Simulation summary

sc arsenic was studied in GGA-PBE, where its enthalpy of formation equals 0.1 eV per atom. In experiments on As (γ, yellow), the formation enthalpy is 0.153 eV/atom (298 K, relative to α gray As).